Calculated properties

At the GGA-PBE level, GeSe2 [P-3m1] shows a density of states within about 0.2 eV of the Fermi energy of 0.283 states/eV per atom and a mean Fermi speed of 3.316 10⁵ m/s.